Simulation summary

| Formula | Case | Method | Remark | Oxygen-17 quadrupolar coupling C_Q [MHz] | EFG asymmetry parameter η |
|---|---|---|---|---|---|
| a-InGaZnO4 (cooling rate 3 K/ps) | O atom (bonded to 4 In; 3.68 Å from the defect) at interstitial H (charge -1; as H on metal; nearest metals Zn at 1.6 Å, Zn at 1.7 Å, Ga at 2.7 Å, In at 2.9 Å and In at 3.3 Å) | r2SCAN meta-GGA | such values missed their lab check; a learned potential made the glass; usually not the lowest form at this charge | 2.92 | 0.30 |